DFT results

When a Pt_W center (12-fold site) in tungsten in Pm-3n (substituted fraction x = 1/32) is calculated with PET-OMat-S (machine-learned potential), the ΔE_sub is -0.47 eV.
We ran PBEsol on a Bi_Sn center (site 2 of 4) in SnGe2 in Pmm2 (substituted fraction x = 1/8) and found that its ΔE_sub is 0.73 eV.